Within HISS, an O vacancy with added N near the interface of amorphous Al2O3 on bixbyite In2O3(001) (4.7 Å into the bixbyite In2O3 from interface 1) (remark: one site in one model; the defect moves or rebonds away from this site; includes a wider rearrangement of the stack; the same calculation in HSE06 missed its lab check) is found to have a transition level above valence band of bixbyite In2O3 (+4/+2) of 2.00 eV.